| Crystal | Symmetry | Method | Result |
|---|---|---|---|
| Ti2WPd | P4/mmm | r2SCAN | width of hyperbolic range 0.00 eV; mean interband ε2 from 800 to 2500 nm 42 |
| Pd9Au2Zn | P4/mmm | r2SCAN | permittivity at 633 nm (ε1) -12; permittivity at 633 nm (ε2) 17 |
| YMn9Si4 | I4/mcm | r2SCAN | states at the Fermi level per eV per atom of its element (Y 4d) 0.52; states at the Fermi level per eV per atom of its element (Mn 3d) 0.64; states at the Fermi level per eV per atom of its element (Si 3p) 0.20 |
| Ca2BiRhO6 | P2_1/c | r2SCAN with spin–orbit coupling | valence spin splitting 0.00 meV; valence spin splitting coefficient α 0.00 eV Å; conduction spin splitting 0.00 meV; conduction spin splitting coefficient α 0.00 eV Å |
| BiTeO4 | C2/c | r2SCAN | colour CIELAB (L*) 46; colour CIELAB (a*) -4; colour CIELAB (b*) -4; colour CIELAB (C*) 6 |
| C16H10AgF6N4O2Sb | P-1 | HSE06 | computed least direct gap 3.94 eV; computed band gap with spin-orbit coupling 3.92 eV; computed least direct gap with spin-orbit coupling 3.92 eV |
| ordered YGe0.5Si0.5 | P2_1/m | r2SCAN | mean Bader charge (Y) 1.52 e; mean Bader charge (Ge) -1.54 e; mean Bader charge (Si) -1.50 e |
| Ag2BiTeO6 | R-3 | HSE06 | sizes of the largest moments within atomic spheres (O) 0.12 μB |